First-principles data

1. LaScPtSi2 [I-4m2]: r2SCAN density of electronic states g(E) within roughly 0.2 eV on either side of the Fermi level 0.280 states/eV per atom, direction-averaged ωp 2.261 eV, in-plane Drude plasma frequency 2.305 eV, c-axis unscreened plasma energy 2.171 eV, ⟨ρλ⟩ (orientational average) 41.20 10⁻¹⁶ Ω m², ab-plane ρ × λ 40.45 10⁻¹⁶ Ω m²
2. cubic AsRh2 [Fm-3m, No. 225]: PBEsol density of electronic states g(E) within roughly 0.2 eV on either side of the Fermi level 0.347 states/eV per atom, Fermi-surface average of vF 8.043 10⁵ m/s, arithmetic mean of the Voigt and Reuss shear moduli 82.04 GPa, Hill Young's modulus EH 218.8 GPa, C11 392.2 GPa, C12 132.7 GPa
3. tetragonal Au3RhTi4 [I4/mmm, No. 139]: AM05 density of electronic states g(E) within roughly 0.2 eV on either side of the Fermi level 1.104 states/eV per atom
4. NiAs-type nickel monosulfide: HSEsol density of electronic states g(E) within roughly 0.2 eV on either side of the Fermi level 0.472 states/eV per atom
5. trigonal Cu3Sb2Y [P-3m1, No. 164]: PBEsol+SOC density of electronic states g(E) within roughly 0.2 eV on either side of the Fermi level 0.130 states/eV per atom
6. orthorhombic AgCoIrNi [Pmm2, No. 25], -0.5% uniaxial strain along [010]: MS-PBEl density of electronic states g(E) within roughly 0.2 eV on either side of the Fermi level 0.886 states/eV per atom, Fermi-surface average of vF 3.107 10⁵ m/s, near-EF spin polarization -38.91 %, maximum local spin moment 2.065 μ_B, strain energy per atom 0.340 meV per atom, stress along the uniaxial loading direction (positive for tension) -1.175 GPa
7. orthorhombic VW3 [Immm, No. 71]: PBEsol density of electronic states g(E) within roughly 0.2 eV on either side of the Fermi level 0.395 states/eV per atom, Fermi-surface average of vF 7.261 10⁵ m/s, arithmetic mean of the Voigt and Reuss shear moduli 131.2 GPa, Hill Young's modulus EH 342.5 GPa, direction-averaged ωp 6.783 eV, ⟨ρλ⟩ (orientational average) 9.302 10⁻¹⁶ Ω m²
8. hexagonal SrZn5 [P6/mmm, No. 191]: r2SCAN+rVV10+SOC density of electronic states g(E) within roughly 0.2 eV on either side of the Fermi level 0.346 states/eV per atom